Computed values

Crystal  Symmetry  Case  Functional  Remark  Formation energy [eV]
intermetallic Mo2IrRh  Pmm2  neutral rhodium vacancy, 32-atom cell, from the pure elements  r²SCAN  -  3.2
MgY2S4 (magnesium yttrium sulfide)  Cmc21  neutral yttrium on the magnesium site, 28-atom cell, from the pure elements  PBEsol  -  -1.4
Mg2Zn5Te7  Imm2  neutral Te vacancy (site 4 of 4), 28-atom cell, from the pure elements  r2SCAN+rVV10  doubtful: it includes the strain energy of another functional's geometry  3.6
In7AlP4As4  Cmm2  neutral P-on-As antisite (next to 4 In), 32-atom cell, from the pure elements  PBEsol  -  -0.1
BaCuAs (barium copper arsenide)  P63/mmc  neutral barium vacancy, 24-atom cell, from the pure elements  HSE06  doubtful: it includes the strain energy of another functional's geometry  4.1
La8 P3 Sb1 Te4  R-3m  neutral phosphorus vacancy, 32-atom cell, from the pure elements  PBEsol  -  4.1
intermetallic Ba2In7Al  P-4m2  neutral barium vacancy, 30-atom cell, from the pure elements  MACE-MPA-0 (machine-learned potential)  -  2.6
Mg2Pt6B  P4/mmm  neutral Mg vacancy, 36-atom cell, from the pure elements  HSE06  doubtful: it includes the strain energy of another functional's geometry  4.1
TaNbCo8Al2  P3m1  neutral Co vacancy (site 2 of 4), 36-atom cell, from the pure elements  SevenNet-l3i5 (machine-learned potential)  -  1.3
S7 Se1 Ta1 W3  Pm  neutral sulfur vacancy (site 6 of 7), 24-atom cell, from the pure elements  r2SCAN+D3(BJ)  -  3.7
intermetallic Ru2CoNi3Al6  P3m1  neutral cobalt vacancy, 48-atom cell, from the pure elements  OFR2  doubtful: it includes the strain energy of another functional's geometry  1.2
In8 S1 Se3 Te4  P3m1  neutral tellurium on the selenium site (site 2 of 3), 48-atom cell, from the pure elements  r2SCAN+D3(BJ)  doubtful: it includes the strain energy of another functional's geometry  0.3
silver aluminium selenide  P-4m2  neutral silver on the selenium site, 32-atom cell, from the pure elements  MACE-MPA-0 (machine-learned potential)  -  2.9
Ba3Sc2Bi4  C2/m  neutral Bi vacancy (6-fold site), 27-atom cell, from the pure elements  WC  doubtful: it includes the strain energy of another functional's geometry  2.1
Y5SnTe4 (yttrium tin telluride)  I4/m  neutral hydrogen interstitial, 30-atom cell, from the pure elements  PBEsol  -  0.2
Zr3TiIn3Se8 (zirconium titanium indium selenide)  R-3m  neutral zirconium vacancy, 30-atom cell, from the pure elements  LDA  doubtful: it includes the strain energy of another functional's geometry  2.5